According to PET-OMAD-S (machine-learned potential), Hf5Nb in Cm has a VRH shear modulus G of 28.77 GPa, a Hill-averaged Young's modulus of 79.00 GPa and a maximum zone-centre vibrational frequency of the computational cell of 148.1 cm⁻¹.

At the SevenNet-0 (machine-learned potential) level, trigonal Hg2Nb3Zr3 in P321, #150 (3 + 3 superlattice) shows a volume per atom of 20 Å³/atom.

According to GFN1-xTB (tight binding), trigonal WMoS3Se in P3m1, #156 (1 + 1 superlattice) (remark: doubtful: it relaxed to a cell whose proportions differ from the given one's by over 8%) has a volume per atom of 18 Å³/atom.

According to DFT (r2SCAN), L10 PdNi in P4/mmm, #123 (1 + 1 superlattice) has a total magnetic moment per atom of 0.6 Bohr magnetons per atom.

According to r2SCAN+D3(BJ), a 2D sheet of Bi2Te3 (two layers, turned 180°, Te over Bi) (remark: doubtful) has a VBM depth below vacuum of 5.2 eV.

At the rev-vdW-DF2 level, a 2D sheet of CrPI (two layers, turned 180°, P over a hollow) shows a total magnetic moment per atom of 0.7 Bohr magnetons per atom.

According to PET-OMat-S (machine-learned potential), orthorhombic IrCuNiMo in Pmmm, #47 has a VRH shear modulus G of 72.52 GPa, a Hill-averaged Young's modulus of 197.7 GPa, a maximum zone-centre vibrational frequency of the computational cell of 228.3 cm⁻¹, a ν_VRH of 0.363, a polycrystalline P-wave velocity of 5.114 km/s and a shear sound speed (polycrystalline) of 2.372 km/s.

According to DFT (LDA), a 2D sheet of PtSSe (remark: doubtful) has an EA of 5.1 eV.